First-principles data

DFT-r2SCAN predicts that Mn2Fe (I4/mmm) has an interband imaginary permittivity ε″ at 3 eV of 18 and an interband imaginary permittivity ε″ at 5 eV of 7.7.

DFT-r2SCAN gives Pd3SrSi2 (#74) a Fermi-level density of states of 0.48 per eV per atom.